Calculated properties

r2SCAN+rVV10 predicts that the band of the torsion of OH bonded to Si (one mode per cell) at the reacting site after the step Hf-O-H* + TiCl4 → Hf-O-TiCl3* + HCl (earlier: HfCl4 binds at O-H and loses Cl as HCl, then H2O replaces the grafted group's Cl with OH, releasing HCl (three times)) on α-cristobalite SiO₂(101) surface with 4.9 single silanol groups per nm² (1.6 nm² cell) (remark: such values missed their lab check in r2SCAN+rVV10; the product may have lower forms; less sure, as it couples to atoms that were held) has a harmonic vibrational frequency of 517 cm-1.
G0W0 from r2SCAN + r2SCAN relaxation energies gives an interstitial Ni atom in CuAu-ordered AlGaAs₂ (P-4m2) (an ordered alloy) (remark: a lower state may be missing; less sure for a partly filled d or f shell; not converged with the cell's size; not checked against measurements) a trap level Et − Ev (+/0) of 0.56 eV.
HSE06 on r2SCAN geometries gives a Ga atom (bonded to 4 O at 1.80 to 1.90 Å) in amorphous indium gallium zinc oxide with an atomic ratio of In:Ga:Zn = 2:1:1 (defect-free, quenched sample 8) (remark: such values missed their lab check; a learned potential made the glass) a ⁷¹Ga quadrupole coupling constant (C_Q) of 23.4 MHz.
HSE06 on r2SCAN geometries predicts that an In atom (bonded to 6 O; 3.03 Å from the defect) at an O vacancy with one H 3.7 Å away (charge -1; as H on metal; the missing O was bonded to 2 In and 2 Zn; the metals nearest to the vacant site are Zn at 1.8 Å, In at 2.0 Å, Zn at 2.3 Å, In at 2.7 Å and In at 3.4 Å) in amorphous indium gallium zinc oxide with an atomic ratio of In:Ga:Zn = 5:1:6 (remark: such values missed their lab check, which had only other elements; a learned potential made the glass; it may ionize in a larger cell; metals trap two of the electrons, and in HSE06 such forms are almost never as stable as charge +1) has a QCC C_Q for In-115 of 183 MHz.
r2SCAN+rVV10 gives a Ru atom (bonded to 6 C, and to 4 W of the surface) of intact adsorbed RuCp2 on bare W(110) (coverage 0.88 per nm²) (remark: partly dissociated, with a bond stretched by over 18%) a shortest Ru–C bond length of 2.22 angstrom, a longest Ru–C bond length of 2.41 angstrom, a shortest Ru(adsorbate)–W(surface) bond length of 2.49 angstrom, a longest Ru–W bond length to the surface of 2.92 angstrom and a height relative to the topmost heavy atom of the surface before adsorption of 2.0 angstrom.
BEEF-vdW on rescaled rev-vdW-DF2 geometries gives F in-diffusion at Si-terminated Mo₃Si(110) (the most weakly bound atom of an adsorbed layer of 10.3 F atoms/nm² (7 per cell), with the others left on the surface, from its most stable site on the surface to that up to 2.15 Å deep) (remark: not checked against measurements; metastable, as a structure with another adatom moved lies lower; the saddle leads to a state with another adatom moved) an effective barrier for the overall process, ZPE not included of 5.13 eV.
binary-encounter-Bethe (BEB) theory on G0W0 levels//ωB97X-D3(BJ) predicts that gaseous Me2CO (name: acetone) (remark: not checked against measurements) has a kiz (Maxwellian, Te = 2 eV) of 1.2e-16 m³/s, a kiz (Maxwellian, Te = 3 eV) of 1.2e-15 m³/s, a kiz (Maxwellian, Te = 5 eV) of 9.2e-15 m³/s and a kiz (Maxwellian, Te = 10 eV) of 5.6e-14 m³/s.
r2SCAN+rVV10//rev-vdW-DF2 predicts that N2 adsorbed on Rh(100) (remark: the same calculation in rev-vdW-DF2 missed its lab check on binding energies) has a Gibbs adsorption energy within the harmonic approximation at 200 °C and 10 Pa of 0.26 eV, a Gibbs adsorption energy within the harmonic approximation at 300 °C and 10 Pa of 0.51 eV and a Gibbs adsorption energy within the harmonic approximation at 400 °C and 10 Pa of 0.76 eV.
a mean-field microkinetic model on RPBE//rev-vdW-DF2 (worse than guessing on published processes) predicts that thermal Ni₂Al₃ ALD with the precursor Ni(CO)₄ pulsed before the co-reactant AlH₃(N(CH₃)₃) on aluminum-terminated Ni₂Al₃(10-11) (doses: 10 Pa for 2 s then 100 Pa for 10 s, with 5 s purges) (remark: this model missed its lab check; growth from the precursor alone may be false; the model has no sink for the precursor's carbon, so any that stays limits growth; saturation is unsure, as dense layers rebuild the surface; the cycles deposit an excess of the co-reactant's metal, off the film's composition; the co-reactant alone keeps depositing its own metal) has a net growth per cycle of aluminum at a deposition temperature of 300 °C of 9.2e+06 atoms/nm², a net growth per cycle of nickel at a deposition temperature of 300 °C of 0.26 atoms/nm², a net growth per cycle of aluminum at a deposition temperature of 400 °C of 1e+07 atoms/nm² and a net growth per cycle of nickel at a deposition temperature of 400 °C of 0.19 atoms/nm².
r2SCAN with half a core hole gives an O atom (neighbours Zn at 1.82 Å (which has 3 O), Zn at 2.00 Å (4 O), Zn at 2.06 Å (4 O), Zn at 2.16 Å (4 O); 2.46 Å from the defect) at an O vacancy (charge +2; the missing O was bonded to 4 Zn; nearest metals Zn at 2.1 Å, Zn at 2.3 Å, Zn at 2.3 Å, Zn at 2.4 Å and Zn at 2.9 Å) in amorphous Ga-Zn oxide (Ga:Zn = 1:5) (1 eV broadening, energy scale calibrated to ZnO's measured peak) (remark: not checked against measurements; a learned potential made the glass) an O K-edge XAS peak cross-section (1st of 4 peaks) of 0.89 Mb, an O K-edge absorption cross section at the 2nd of 4 peaks of 1.10 Mb, an absolute height of the 3rd of 4 oxygen K-edge absorption peaks of 0.53 Mb and an O K-edge absorption cross section at the 4th of 4 peaks of 0.57 Mb.
HSE06 ΔSCF on r2SCAN+rVV10 geometries gives an N atom (bonded to 2 O and La of the surface) of reacted NF3 (split into NO (with O from the slab, on La and O) and 3 × F (on La)) on bare (0001)-oriented slab of hexagonal La₂O₃ (coverage 0.83 per nm²) (remark: not checked against measurements; other products may be lower; a little less sure, as it converged slowly) a ΔBE(N 1s) vs. gas-phase NF₃ (reference N bonded to 3 F) of -6.55 eV.
rev-vdW-DF2 gives I* on Si-terminated PtSi(011) (b < a < c) pre-covered with 5.1 F nm⁻² (1.58 nm² cell) (remark: this method missed its lab check on clean surfaces) a ΔE_ads (negative for stable adsorption) of -1.78 eV and a shift in adsorption energy vs. the clean surface (positive if weaker) of 0.95 eV.
DD-PBE0 on HSE06 geometries gives Mg on Si's site next to P on C's site in 4H-SiC (P63mc) (4H polytype, charge +1, spin 1, on the quasi-cubic site of C and the quasi-cubic site of Si, about Cs symmetry, nucleus: Si with 4 C at 1.85 to 1.88 Å, 1.85 Å from the atom with the most spin, mean of 2 alike, the lower in isotropic coupling's size of 2 such) a Voronoi spin population of the atom of 0.001 electrons.
r2SCAN ΔSCF on r2SCAN+rVV10 geometries predicts that a C atom (in C6H18N3Ti; bonded to 3 H and N; one of 6 alike) of the adsorbed product of the step Ti(NMe2)4 → Ti(NMe2)3* + NMe2* on Mo(110) surface with a 1/2 ML (2×1) oxygen overlayer in threefold sites (coverage 0.89 per nm²) (remark: not checked against measurements; the product may have lower forms) has a core-level C 1s binding-energy shift (relative to C bonded to 3 H and N in gaseous Ti(NMe2)4, a mean over 8 such atoms, after adding the adsorbate-free surface's work function) of -0.35 eV, an initial-state part of the C 1s shift (relative to C bonded to 3 H and N in gaseous Ti(NMe2)4, a mean over 8 such atoms, after adding the adsorbate-free surface's work function) of 1.32 eV and a final-state (screening) part of the C 1s shift (relative to C bonded to 3 H and N in gaseous Ti(NMe2)4, a mean over 8 such atoms, after adding the adsorbate-free surface's work function) of -1.67 eV.
transition-state theory on r2SCAN+rVV10 gives a single Co adatom on Ir-substituted Ta(110) (Ir in 1/4 of the top layer) (remark: not checked against measurements; the added element's arrangement is assumed; the prefactor is assumed, and may be tenfold off) a per-path rate constant for adatom exchange with a surface atom at 25 °C of 6.2e-05 s⁻¹, a per-path rate constant for adatom exchange with a surface atom at 100 °C of 0.15 s⁻¹, a per-path rate constant for adatom exchange with a surface atom at 250 °C of 1100 s⁻¹ and a per-path rate constant for adatom exchange with a surface atom at 400 °C of 160000 s⁻¹.
harmonic transition-state theory on r2SCAN+rVV10//rev-vdW-DF2 gives the reaction AlH(CH3)2Cl* + NiCl* → AlH(CH3)Cl* + Ni(CH3)Cl* on Al-terminated NiAl(100) (remark: the same calculation in rev-vdW-DF2 missed its lab check on barriers; a bond is so stretched that an adsorbate may be little more than its pieces) a log10 of the forward rate constant in s⁻¹ at 200 °C, per site at unit coverages of 7.8, a log10 of the forward rate constant in s⁻¹ at 300 °C, per site at unit coverages of 8.7 and a log10 of the forward rate constant in s⁻¹ at 400 °C, per site at unit coverages of 9.3.
DFT-HSE06 gives interstitial Ag in B-Nb2O5 (C2/c) (remark: a further charge may be stable; a lower state may be missing; this method missed its lab check) a highest stable defect charge state of 5 e and a lower end of the stable charge-state range of 0.00 e.
r2SCAN on r2SCAN+rVV10 geometries gives intact adsorbed AlMe2(OiPr) on bare MgO(100) (coverage 0.71 per nm²) an adsorption-induced vacuum level shift ΔE_vac (relative to the surface without adsorbate) of 0.23 eV.
harmonic transition-state theory on optB88-vdW//rev-vdW-DF2 predicts that the reaction HCl* → Cl* + H* on Si-terminated NbSi2(10-12) precovered with 9.1 Cl per nm² (1.53 nm² cell) (remark: the same calculation in rev-vdW-DF2 missed its lab check on clean surfaces' barriers; the surface itself rearranges; the layer rearranges into a lower form than its reference; the layer has a lower arrangement that the search missed; counts from the reactant's rearranged layer; the search may have missed a lower arrangement of the layer; may include a further rebuilding of the surface) has a log10 of the forward rate constant in s⁻¹ at 200 °C of 2.0, a log10 of the forward rate constant in s⁻¹ at 300 °C of 3.5 and a log10 of the forward rate constant in s⁻¹ at 400 °C of 4.6.
DFT-r2SCAN predicts that interstitial B at the Σ9 (221)[1-10] symmetric tilt grain boundary in fluorite CoSi2 (0.79 solute atoms per nm²) (remark: not checked against measurements; the solute's site lies off the boundary plane) has an E_seg at the most stable site vs. the same site type in bulk CoSi₂ (negative if bound) of -0.01 eV.
DFT-r2SCAN predicts that a Ga vacancy adjacent to S replacing N in wurtzite gallium nitride (P6₃mc) (net spin 3 μB at charge +1 and 2 μB at charge 0, in a metastable form at charge 0) (remark: the spin is unsure) has a configuration-coordinate difference ΔQ between the q = +1 and q = 0 equilibrium geometries of 1.55 amu^½ Å and a peak atomic displacement for the +1/0 charge-state pair of 0.09 angstrom.
RPBE//r2SCAN+rVV10 gives a neutral B atom on In's site in H-covered, 2×2-reconstructed InP(001) surface (one H on each dimer, 1.39 nm² cell) (remark: r2SCAN+rVV10 missed its lab check) a segregation energy from the tenth atomic layer to the second atomic layer (negative if favourable) of -0.34 eV, a segregation energy from the tenth atomic layer to the fourth atomic layer (negative if favourable) of -0.63 eV, a segregation energy from the tenth atomic layer to the sixth atomic layer (negative if favourable) of -0.03 eV and a segregation energy from the tenth atomic layer to the eighth atomic layer (negative if favourable) of -0.14 eV.
DFT-r2SCAN gives a native O interstitial adjacent to Ti replacing Zr in monoclinic zirconia (charge +2) (remark: such values missed their lab check) an initial-state O 1s core-level shift ΔEB with respect to the perfect crystal for the atom at 2.8 Å from the defect centre of 0.74 eV, an initial-state O 1s core-level shift ΔEB with respect to the perfect crystal for the atom at 2.9 Å from the defect centre of 0.75 eV, an initial-state O 1s core-level shift ΔEB with respect to the perfect crystal for the atom at 3.1 Å from the defect centre of 0.31 eV, an initial-state O 1s core-level shift ΔEB with respect to the perfect crystal for the atom at 3.2 Å from the defect centre of 0.36 eV, an initial-state O 1s core-level shift ΔEB with respect to the perfect crystal for the atom at 3.5 Å from the defect centre of 0.43 eV and an initial-state O 1s core-level shift ΔEB with respect to the perfect crystal for the atom at 3.8 Å from the defect centre of 0.27 eV.
DD-PBE0 on HSE06 geometries gives a substitutional Mo impurity in diamond (carbon) (charge -1, spin 1/2, about D2d symmetry, nucleus: C with 4 C at 1.54 to 1.56 Å, 2.96 Å from the atom with the most spin, mean of 4 alike) an isotropic ¹³C hyperfine coupling constant of 2.00 MHz, a ¹³C anisotropic hyperfine parameter b (A∥ = a + 2b) of 0.75 MHz and a Voronoi spin population of the atom of 0.004 electrons.
HISS predicts that a substitutional S impurity adjacent to a substitutional In impurity in c-silicon (net spin 0 μB at charge +1 and 1 μB at charge 0) has a configuration-coordinate difference ΔQ between the q = +1 and q = 0 equilibrium geometries of 1.08 amu^½ Å and a peak atomic displacement for the +1/0 charge-state pair of 0.08 angstrom.
optB88-vdW//rev-vdW-DF2 predicts that the reaction AlH2(acac)* → AlH2* + acac* on Pt(111) (acac: acetylacetonate) (remark: this method puts whole depositions too far uphill; a bond is so stretched that an adsorbate may be little more than its pieces) has a ΔEr (each adsorbed species calculated separately) of -0.82 eV.
LAK ΔSCF on r2SCAN geometries predicts that an In atom (with a share of the trapped electrons; neighbours O at 2.08, 2.08, 2.32 and 2.36 Å; nearest metal In at 2.91 Å; 3.43 Å from the defect) at interstitial H (charge -1; as a hydroxyl; nearest metals Zn at 2.5 Å, Zn at 2.6 Å, Zn at 2.7 Å, Zn at 2.8 Å and Zn at 2.9 Å) in non-crystalline In-Zn oxide of metal composition In:Zn = 1:2 (remark: not checked against measurements; a learned potential made the glass; it may ionize in a larger cell; metals trap two of the electrons, and in HSE06 such forms are almost never as stable as charge +1; includes a lasting rearrangement of the glass; without the cell's charged background, about 0.2 eV higher per unit of positive charge) has an In 3d core-level binding energy shift relative to the In average in the defect-free film of -0.46 eV.
transition-state theory with Eckart tunneling on r2SCAN-D4//ωB97X-D3(BJ) gives the gas-phase oxidative addition Ru(cod)(CO)2 + SiH2Cl2 → RuH(SiHCl2)(cod)(CO)2 (cod: 1,5-cyclooctadiene) (remark: the same calculation in ωB97M-V missed its lab check on rates; overstated, as the saddle lies below the reactants; may be far slower at low pressure) a log10 of the bimolecular rate constant in cm³/(molecule·s) at 100 °C (high-pressure limit) of -13.6, a log10 of the bimolecular rate constant in cm³/(molecule·s) at 200 °C (high-pressure limit) of -14.0, a log10 of the bimolecular rate constant in cm³/(molecule·s) at 300 °C (high-pressure limit) of -14.3 and a log10 of the bimolecular rate constant in cm³/(molecule·s) at 400 °C (high-pressure limit) of -14.4.
PBE0-D3(BJ)/SMD//B3LYP-D4 with 12 explicit outer waters gives the formation of [Zr(C₃H₄O₃)(H₂O)₆]²⁺ from [Zr(OH)₂(H₂O)₆]²⁺ and C₃H₆O₃ with release of 2 H₂O in aqueous solution (ligand, in any protonation state: L-lactate) (remark: not checked against measurements, and ωB97M-V/SMD's mean absolute error on binding constants is 2.5 log units) a decimal logarithm of the equilibrium constant K at 25 °C of 8.9.
r2SCAN ΔSCF on r2SCAN+rVV10 geometries gives a Mo atom (in F5Mo; bonded to 5 F, and to O of the surface) of reacted MoF6 (split into F5Mo (on O) and F (on Hf)) on monoclinic HfO₂(001) after amination, with bridge-bonded NH₂ at 3.8 nm⁻² and bridge-bonded OH at 3.8 nm⁻² (coverage 0.95 per nm²) (remark: its lab check passed, but had no case like this; the surface is metastable, as it has a lower form; its calibration, in a metal, may not carry over; other products may be lower; less sure, as electrons probably drifted into a level that the hole pulls down; functionals disagree widely; less sure for a transition metal in a compound) a Mo 3d5/2 binding energy (referenced to the vacuum level of the adsorbate-free surface, calibrated to one measured line) of 238.55 eV.
r2SCAN ΔSCF on r2SCAN+rVV10 geometries gives an F atom (bonded to W, and to 2 Co of the surface) of intact adsorbed WF6 on adsorbate-free Co (0001) facet (coverage 1.19 per nm²) (remark: its lab check passed, but had no case like this; partly dissociated, with a bond stretched by over 18%) a F 1s binding energy (referenced to the Fermi level, calibrated to one measured line) of 683.73 eV.
LAK on r2SCAN geometries predicts that an O atom (bonded to 2 Ga and 1 Zn; 3.37 Å from the defect) at an O vacancy holding one H (charge -1; as H on metal; the missing O was bonded to 2 Ga and 1 Zn; nearest metals Ga at 1.4 Å, Ga at 2.1 Å, Zn at 2.6 Å, Ga at 2.9 Å and Ga at 3.1 Å) in amorphous In-Ga-Zn oxide (In:Ga:Zn = 1:2:1) (remark: such values missed their lab check; a learned potential made the glass; it may ionize in a larger cell; metals trap two of the electrons, and in HSE06 such forms are almost never as stable as charge +1) has a ¹⁷O quadrupole coupling C_Q (eQV_zz/h) of 5.14 MHz.